Calculated properties

When BiRhSc (Pnma) is calculated with DFT (r2SCAN), the magnetic moment is 0.00 μB/atom. When BeRh5Zr2B2 (P4/mbm) is calculated with a learned potential, which relaxed it where DFT didn't, the volume, as a learned potential alone relaxes it is 12.71 Å³ per atom, the formation energy, as a learned potential alone relaxes it is -0.792 eV per atom and the energy above rivals, as a learned potential alone relaxes it is 62 meV per atom. When Mn2LaCaO6 (P21/m) is calculated with DFT (r2SCAN), the largest atomic moment is 2.98 μB, the magnetisation is 0.73 T, the size of the spin polarisation at Fermi level is 100 % and the lead of parallel spins over the best other order is 20 meV per magnetic atom. When La0.5Ca0.5MnO3 (alloy, Pnma) is measured, the ordered moment is 2.02 μB (100 K, devitrified CE-type antiferromagnetic phase, same for Mn3+ and Mn4+, cooled in 7 T, warmed in 3 T, neutron diffraction). We ran DFT (r2SCAN) on Ga2NiMn (I4/mmm) and found that its formation energy is -0.24 eV/atom. When NiCuRbF6 (Imma) is calculated with DFT (r2SCAN), the formation energy is -2.26 eV/atom. We ran r2SCAN0 on Cs3NaLiF5 (Cm) and found that its computed least direct gap is 9.11 eV, its density is 4.38 g/cm³ and its energy above competing phases is 35 meV/atom. When Ca3N2 (R-3c) is calculated with r2SCAN, at 300 K with vibrations, the volume at 300 K with vibrations by r2SCAN is 18.32 Å³ per atom. When TaCaSiO5 (C2/c) is calculated with DFT (r2SCAN), the formation energy is -3.06 eV/atom. When MnCl2 (manganese(II) chloride) (P42/mnm) (element: Cl) is calculated with r2SCAN+U, the field gradient Vzz at Cl is -9.82 10²¹ V/m², the asymmetry η of the gradient at Cl is 0.39, the quadrupole coupling of ³⁵Cl is 19.40 MHz and the quadrupole resonance frequency of ³⁵Cl is 9.95 MHz. We ran r2SCAN+rVV10 on Cr2O5 (dichromium pentoxide) (Pmmn) and found that its volume is 12.6 Å³/atom. We ran r2SCAN+rVV10 on BaRu2O7 (C2) and found that its largest atomic moment is 0.61 μB, its magnetisation is 0.00 T and its lead of parallel spins over the best other order is -87 meV per magnetic atom. When WNbK2O6 (Fm-3m) is calculated with DFT (PBE), the density is 5.89 g/cm³, the energy above competing phases is 19 meV/atom, the cohesive energy is 5.92 eV/atom and the states at Fermi level is 0.17 per eV per atom.